DFT results

1. polar orthorhombic Hf0.5Zr0.5O2 doped with 3.12% Mg (cation-site basis) with both compensating (1.56%) and uncompensated (1.56%) vacancies on the O sites, 0 GPa, Zr16Hf15MgO62 quasirandom supercell, single configuration: HSE06 on r2SCAN+rVV10 geometries (remark: not checked against measurements) theoretical band gap (counting any defect levels) 2.40 eV
2. perovskite BaZrO3 with 1 C for Zr in 8 formula units, stress-free, space group Cm: LDA (remark: not checked against measurements) theoretical band gap 3.43 eV
3. rock salt-type ZnO:Ca (41.7% of cations), 0 GPa, Zn28Ca20O48 quasirandom supercell, single configuration: HSE06 on r2SCAN+rVV10 geometries (remark: this method missed its lab check) theoretical band gap (counting any defect levels) 3.64 eV
4. perovskite CaTiO3 with 1 Mg for Ti and 1 W for Ti in 8 formula units, lowest arrangement found, stress-free, space group P1: HSE06 on r2SCAN+rVV10 geometries (remark: not checked against measurements) theoretical band gap 3.35 eV
5. wurtzite ZnO with Cd on 8.33% of the cation sites, (0001) film at -2% biaxial strain, one quasi-random Zn44Cd4O48 cell, uniform polarization reversal through the layered hexagonal structure: HSE06 on r2SCAN+rVV10 geometries theoretical band gap (at the transition state) 2.34 eV
6. rs-GaN with 37.5 cation% Mg and 12.5 cation% W, 0 GPa, Ga24Mg18W6N48 quasirandom supercell, single configuration: HSE06 on r2SCAN+rVV10 geometries (remark: this method missed its lab check) theoretical band gap (counting any defect levels) 2.33 eV
7. tetragonal (P42/nmc) phase of HfO2 doped with Nd on 6.25% of cation sites, with 1.56% of the O sites vacant for charge compensation, on a (001) polar-phase template at -2% epitaxial strain, in its own energetically favored orientation, one Hf30Nd2O63 quasirandom configuration: LDA (remark: not checked against measurements; the tetragonal cell is distorted, and is tetragonal only on average; 4f levels left out) theoretical band gap (counting any defect levels) 4.09 eV
8. vacancy-compensated Ba-doped Pca2₁ Hf0.5Zr0.5O2, Ba on 3.12% of cation sites and vacancies on 1.56% of O sites, on a (111) polar-phase template at -3% epitaxial strain, in its own energetically favored orientation, one Zr16Hf15BaO63 quasirandom configuration: LDA (remark: not checked against measurements) theoretical band gap (counting any defect levels) 3.76 eV
9. vacancy-compensated Sc-doped Pca2₁ HfO2, Sc on 6.25% of cation sites and vacancies on 1.56% of O sites, on a (001) polar-phase template at +2% epitaxial strain, in its own energetically favored orientation, one Hf30Sc2O63 quasirandom configuration: r2SCAN (remark: not checked against measurements) theoretical band gap (counting any defect levels) 4.04 eV
10. 4 Be_Sr in 16-formula-unit wurtzite SrO, one quasirandom arrangement, vanishing stress tensor, sp. gr. P1: HSE06 on r2SCAN+rVV10 geometries (remark: not checked against measurements; the wurtzite cell is probably only metastable; the wurtzite cell's phonons weren't tested) theoretical band gap 4.19 eV
11. La/V co-doped tetragonal ZrO2 (P42/nmc) with 3.12% La and 3.12% V on the cation sites, 0 GPa, Zr30LaVO64 quasirandom supercell, single configuration: HSE06 (remark: not checked against measurements) theoretical band gap (counting any defect levels) 4.36 eV
12. tetragonal (P42/nmc) phase of ZrO2 doped with La on 6.25% of cation sites, with 1.56% of the O sites vacant for charge compensation, on a (001) polar-phase template at -1% epitaxial strain, in its own energetically favored orientation, one Zr30La2O63 quasirandom configuration: PBEsol (remark: not checked against measurements) theoretical band gap (counting any defect levels) 3.89 eV